DFT results

| Formula | Space group | System | Method | Calculated band gap E_g [eV] |
|---|---|---|---|---|
| In2AlAs3 | P3m1 | on the lattice of In2AlP3 | GLLB-SC | 1.5 |